Computed values

formula & space group & case & functional & remark & specific surface energy [J/m^2] \\
\hline
Gd$_2$B$_3$C$_2$ & Cmmm, #65 & (010) face, 6.8 Å slab & hybrid DFT (HSE06) & doubtful: it includes the strain energy of another functional's geometry & 3.38 \\
Hf$_5$TaFe$_4$ & P4/mmm, #123 & (101) face, 9.2 Å slab & DFT (r2SCAN) & - & 2.85 \\
Y$_3$PdAl$_5$ & P$\bar{6}$2m, #189 & (10$\bar{1}$0) face, 12.1 Å slab & r²SCAN+SOC & - & 1.50 \\
FeIr$_2$Ni$_8$ & C2/m, #12 & (110) face, 10.3 Å slab & DFT-PBEsol & - & 2.98 \\
Fe$_4$ZnGa & C2/m, #12 & (010) face, 4.0 Å slab & PBEsol+SOC & doubtful: it includes the strain energy of another functional's geometry & 2.27 \\
Pb2CdSn2S5 & R-3m & (11-20) surface, 4.1 Å film & DFT (LDA) & doubtful: it includes the strain energy of another functional's geometry & 0.30 \\
La$_2$NiTiO$_6$ & P2$_1$/c, #14 & (010) face, 5.5 Å slab & MACE-MPA-0+D3(BJ) (machine-learned potential) & - & 1.31 \\
Ti$_3$Pt$_2$PdZn$_2$Al & Amm2, #38 & (010) face, 6.4 Å slab & r²SCAN+SOC & doubtful: it includes the strain energy of another functional's geometry & 2.25 \\
BaAu$_2$Si & I4$_1$/amd, #141 & (110) face, 5.6 Å slab & WC & doubtful: it includes the strain energy of another functional's geometry & 0.71 \\
HfNiSi & R$\bar{3}$m, #166 & (10$\bar{1}$1) face, 3.5 Å slab & r²SCAN+rVV10 & - & 2.15 \\
Na2ZnPH & P21/m & (010) surface, 9.9 Å film & DFT (r2SCAN) & - & 0.57 \\
tin dioxide & Pnma, #62 & (001) face, 16.9 Å slab & DFT (r2SCAN) & - & 0.90 \\
D019 Ti$_3$Sn & - & (0001) face, 4.7 Å slab & PET-MAD-S 1.6 (machine-learned potential) & - & 1.66 \\
CoCu$_6$Al & R$\bar{3}$m, #166 & (11$\bar{2}$0) face, 10.1 Å slab & EAM (force field) & - & 1.52 \\
NbVCo$_2$ & P4/mmm, #123 & (110) face, 7.8 Å slab & N12 & doubtful: it includes the strain energy of another functional's geometry & 2.43 \\
FeNi2 & I4/mmm & (110) surface, 7.0 Å film & EAM (force field) & - & 1.88 \\